r²SCAN+rVV10 gives a Se vacancy with added O near the interface of amorphous HfO2 on monolayer WSe2 (1.6 Å into the monolayer WSe2 from interface 1) (remark: one site in one model; one charge is only metastable; the same calculation in HSE06 missed its lab check) a defect level (0/-2) above the valence band edge of monolayer WSe2 of 1.75 eV.